First-principles data

Within DFT (LDA), an antimony-for-germanium substitution (next to 6 Pd and 3 Ti) in TiPdGe [P6̄2m, No. 189] (sublattice concentration 1/9) is found to have a density of electronic states g(E) within roughly 0.4 eV on either side of the Fermi level of 0.637 states/eV per atom.
An oxygen-for-nitrogen substitution in Ti₃Zn₃N [Fd3̄m, No. 227] (sublattice concentration 1/4) was studied in DFT-PBEsol, where its density of electronic states g(E) within roughly 0.4 eV on either side of the Fermi level equals 0.703 states/eV per atom.
Within DFT (r2SCAN), a 2D sheet of Hf₂Te₃S₃ is found to have a density of electronic states g(E) within roughly 0.4 eV on either side of the Fermi level of 0.163 states/eV per atom.
Within optB88-vdW, an antimony-for-germanium substitution (next to 4 Ge) in SnGe [P3m1, No. 156] (sublattice concentration 1/12) is found to have a density of electronic states g(E) within roughly 0.4 eV on either side of the Fermi level of 0.188 states/eV per atom.
pyrite-type NiAs2 [Pa-3] was studied in DFT (LDA), where its density of electronic states g(E) within roughly 0.4 eV on either side of the Fermi level equals 0.307 states/eV per atom.
ZrSnSe4 [P2/m] was studied in vdW-DF-C09, where its density of electronic states g(E) within roughly 0.4 eV on either side of the Fermi level equals 0.256 states/eV per atom.
Within DFT (LDA), TiMo₃S₄Se₄ [Pmm2, No. 25] is found to have a density of electronic states g(E) within roughly 0.4 eV on either side of the Fermi level of 0.351 states/eV per atom.
Within r2SCAN+rVV10, MgHfB₄ [Pmmm, No. 47] is found to have a density of electronic states g(E) within roughly 0.4 eV on either side of the Fermi level of 0.202 states/eV per atom.